Computed values

A complex of a N-for-O substitution and a Li interstitial defect (N_O–Li_i) in low quartz (O2Si) (charge 0, atom: Si with 1 N at 1.63 Å, 3 O at 1.63 to 1.69 Å and 1 Li at 2.52 Å, 1.6 Å from the defect) was studied in r2SCAN, where its Bader charge of Si (ground state) equals 3.18 e and its change in the Bader charge of Si (from the perfect crystal) equals -0.05 e.
Si migration by the vacancy mechanism in ZrN in Fm-3m (on N's site, paired with a vacancy of N) was studied in r2SCAN, where its Bader charge of Si (in the lowest state) equals -1.68 e, its magnetic moment of Si (in the lowest state) equals 0.0 μB, its relaxation volume (in the lowest state) equals 13.7 Å³ and its shortest Si-Zr distance (in the lowest state) equals 2.41 Å.
A surface Si atom (bonded to 3 N, and to Cl of the adsorbate; 0.4 Å below the adsorbate-free surface's top heavy atom; one of 3 alike) beside intact adsorbed BCl3 on beta-Si3N4 (0001) (clean surface) (θ = 0.67 nm⁻²) was studied in r2SCAN on r2SCAN+rVV10 geometries (remark: the surface is metastable, as it has a lower form; at best metastable, as a reacted form is lower), where its Bader charge of Si (ground state) equals 2.94 e and its Bader charge of Si (with the core hole, counting its charge) equals 2.69 e.
Within r2SCAN on r2SCAN+rVV10 geometries, a Si atom (in ClH2Si; bonded to 2 H and Cl, and to 3 Cu of the surface) of the adsorbed product of the step SiH2Cl2 → SiH2Cl* + Cl* on uncovered (111) face of copper (θ = 1.14 nm⁻²) (remark: the product may have lower forms) is found to have a Bader charge of Si (ground state) of 1.84 e, a Bader charge of Si (with the core hole, counting its charge) of 0.92 e and an adsorbate's gain of Bader electrons with the core hole (which overstates the charge transfer) of 1.04.
Within r2SCAN, a complex of a N-for-C substitution and a P-for-C substitution (NC–PC) in 4H-CSi (4H phase, 0 charge state, occupying two C sites, one coordinated by 4 Si at 1.89 Å and the other by 4 Si at 1.88–1.90 Å) is found to have a Bader charge of Si (one atom 1.5 Å from the defect's centre) of 1.98 e, a Bader charge of Si (mean over 2 atoms 2.4 Å from the defect's centre) of 2.79 e, a Bader charge of Si (mean over 2 atoms 2.6 Å from the defect's centre) of 2.67 e, a Bader charge of C (mean over 2 atoms 2.7 Å from the defect's centre) of -2.75 e, a Bader charge of C (one atom 2.8 Å from the defect's centre) of -2.76 e and a Bader charge of Si (one atom 3.1 Å from the defect's centre) of 2.51 e.
Within r2SCAN on r2SCAN+rVV10 geometries, a surface Si atom (bonded to H and 2 Si, and to Cl of the adsorbate; 0.1 Å above the adsorbate-free surface's top heavy atom) beside reacted PCl3 (split into Cl2P (on Si) and Cl (on Si)) on silicon (100) surface in the 2×1 reconstruction with one hydrogen atom bonded to each dimer atom (θ = 0.85 nm⁻²) (remark: other products may be lower) is found to have a Bader charge of Si (ground state) of 1.18 e and a Bader charge of Si (with the core hole, counting its charge) of 0.18 e.
Within r2SCAN, a Si atom (bonded to 4 O at 1.59 to 1.66 Å; 3.0 Å into the amorphous SiO2 from the electrode's outer plane) in a stack of amorphous SiO2 sandwiched between W(110) electrodes with 1.8 additional O atoms/nm² (remark: one small model of the interface; the stack has a lower, rebuilt form) is found to have a Bader charge of Si (ground state) of 3.36 e and a gain of electrons on the atom with a core hole (in the bands within about 1 eV of the Fermi level) of 0.02.
a single interstitial Si atom in a-Ti42C17N41 (geometry-optimized from the largest cavities, site average) was studied in r2SCAN (remark: a learned potential made the glass), where its Bader charge of Si (at rest) equals 2.35 e, its Bader volume of Si (at rest) equals 7.0 Å³, its magnetic moment of Si (at rest) equals 0.0 μB and its distance from Si to its nearest atom (at rest) equals 1.76 Å.
Within r2SCAN, a complex of an O-for-As substitution and a Si-for-Ga substitution (OAs–SiGa) in AsGa (charge 0, atom: Si with 1 O at 1.62 Å and 3 As at 2.37 to 2.51 Å, part of the defect) is found to have a Bader charge of Si (ground state) of 1.85 e.
A Si atom (bonded to 2 N and 2 C) of intact adsorbed SiMe2(NMe2)2 on clean a-InGaZnO4 slab (θ = 0.86 nm⁻²) was studied in r2SCAN on r2SCAN+rVV10 geometries (remark: one small patch, and a learned potential made the glass), where its Bader charge of Si (ground state) equals 2.90 e, its Bader charge of Si (with the core hole, counting its charge) equals 2.26 e and its adsorbate's gain of Bader electrons with the core hole (which overstates the charge transfer) equals 0.16.
A surface Si atom (bonded to 3 Co and 3 Si, and to O of the adsorbate; 0.1 Å below the adsorbate-free surface's top heavy atom) beside intact adsorbed iPrOH on pristine CoSi2(111) terminated by a complete Si–Co–Si triple layer (θ = 0.91 nm⁻²) was studied in r2SCAN on r2SCAN+rVV10 geometries, where its Bader charge of Si (ground state) equals 0.89 e and its Bader charge of Si (with the core hole, counting its charge) equals 0.06 e.
A surface Si atom (bonded to 4 Ni and Si, and to Cl of the adsorbate; level with the adsorbate-free surface's top heavy atom; one of 2 alike) beside reacted Si2Cl6 (split into Cl4Si2 (on Ni and Si) and 2 × Cl (on Si)) on bare NiSi (010) substrate (Pnma axes, b < a, c) (θ = 0.89 nm⁻²) was studied in r2SCAN on r2SCAN+rVV10 geometries (remark: the thin slab distorts; the surface is metastable, as it has a lower form; other products may be lower), where its Bader charge of Si (ground state) equals 0.77 e, its Bader charge of Si (with the core hole, counting its charge) equals -0.03 e and its range of the initial-state Si 2p3/2 shifts over the like atoms (highest less lowest) equals 0.16 eV.
A Si atom (bonded to 3 H and Si) of intact adsorbed Si2H6 on HfO2(-111) (monoclinic, hydroxylated, 2.3 terminal OH nm⁻² + 2.3 bridging OH nm⁻²) (θ = 0.76 nm⁻²) was studied in r2SCAN on r2SCAN+rVV10 geometries, where its Bader charge of Si (ground state) equals 1.99 e, its Bader charge of Si (with the core hole, counting its charge) equals 0.89 e and its adsorbate's gain of Bader electrons with the core hole (which overstates the charge transfer) equals 0.20.
Within r2SCAN on r2SCAN+rVV10 geometries, a surface Si atom (bonded to H, Si and Ge, and to C of the adsorbate; 0.1 Å above the adsorbate-free surface's top heavy atom) beside reacted AlMe3 (split into C2H6Al (on Ge) and CH3 (on Si)) on Si0.5Ge0.5(100)-(2×1), with one H on each dimer atom (coverage 0.82 per nm²) (remark: one random arrangement of the alloy; other products may be lower) is found to have a Bader charge of Si (ground state) of 1.33 e and a Bader charge of Si (with the core hole, counting its charge) of 0.30 e.
A complex of a N antisite on the O site and an O vacancy (NO–VO) in N2OSi2 in #36 (charge +1, atom: Si with 4 N at 1.61 to 1.79 Å, 1.6 Å from the defect) was studied in r2SCAN, where its Bader charge of Si (ground state) equals 3.08 e and its change in the Bader charge of Si (from the perfect crystal) equals -0.05 e.
Within r2SCAN, C on Al's site next to Si on Al's site in α-Al2O3 in R-3c (charge +2, atom: Si with 6 O at 1.78 to 1.86 Å, part of the defect) is found to have a Bader charge of Si (ground state) of 3.22 e.
A Si atom (bonded to 4 C) of gaseous (hexafluoroacetylacetonato)(vinyltrimethylsilane)copper (Cu(hfac)(vtms)) (isolated molecule) was studied in r2SCAN on r2SCAN+rVV10 geometries, where its Bader charge of Si (ground state) equals 2.79 e and its Bader charge of Si (with the core hole, counting its charge) equals 1.85 e.
A surface Si atom (bonded to 2 Si and 4 Ti, and to C of the adsorbate; 0.2 Å above the adsorbate-free surface's top heavy atom) beside reacted InMe3 (split into C2H6In (on Si and Ti) and CH3 (on Si)) on pristine (001) facet of C54-type TiSi2 (θ = 0.64 nm⁻²) was studied in r2SCAN on r2SCAN+rVV10 geometries (remark: the thin slab distorts; the surface is metastable, as it has a lower form; other products may be lower), where its Bader charge of Si (ground state) equals 0.21 e and its Bader charge of Si (with the core hole, counting its charge) equals -0.53 e.
A Si atom (bonded to 4 F, and to 2 Ru of the surface) of intact adsorbed SiF4 on clean (110) surface of RuAl (θ = 1.00 nm⁻²) was studied in r2SCAN on r2SCAN+rVV10 geometries (remark: partly dissociated, with a bond stretched by over 18%; at best metastable, as a reacted form is lower), where its Bader charge of Si (ground state) equals 2.47 e, its Bader charge of Si (with the core hole, counting its charge) equals 2.17 e and its adsorbate's gain of Bader electrons with the core hole (which overstates the charge transfer) equals 1.02.
A Si atom (in C3H9Si; bonded to 3 C, and to O of the surface) of the adsorbed product of the step O-H* + SiMe3(NMe2) → O-SiMe3* + HNMe2 on hydroxylated MgO(111) surface with 13.1 bridging OH groups per nm² (θ = 1.09 nm⁻²) was studied in r2SCAN on r2SCAN+rVV10 geometries (remark: the product may have lower forms), where its Bader charge of Si (ground state) equals 2.91 e, its Bader charge of Si (with the core hole, counting its charge) equals 2.26 e and its adsorbate's gain of Bader electrons with the core hole (which overstates the charge transfer) equals 0.27.
Within r2SCAN, a Si-for-Al substitution (SiAl) in AlCTi2 in #194 is found to have a Bader charge of Si of -1.48 e, a magnetic moment of Si of 0.0 μB, a relaxation volume of -4.1 Å³, a shortest Si-Ti distance of 2.85 Å and a shortest Si-Al distance of 3.09 Å.